## a-InGaZnO$_4$ (cooling rate 270 K/ps), Zn atom (bonded to 4 O; 3.83 Å from the defect) at an O vacancy holding one H (charge +1; as H on metal; the missing O was bonded to 2 In and 2 Ga; nearest metals Ga at 1.8 Å, In at 2.1 Å, Ga at 2.3 Å, In at 2.5 Å and In at 3.6 Å)
HSE06 on r2SCAN geometries results
remark: such values missed their lab check; a learned potential made the glass
nuclear quadrupole coupling constant C_Q of ⁶⁷Zn: 17.5 MHz